At the r²SCAN level, Mg2Cd2Zn2SO5 (C2) shows a ρ of 4.917 g/cm³, a mean NN distance of 2.054 angstrom, a lattice parameter a of 4.893 angstrom, a cell length b of 14.63 angstrom, a c-axis length of 4.869 angstrom and a conventional unit cell angle β of 90.24 degrees.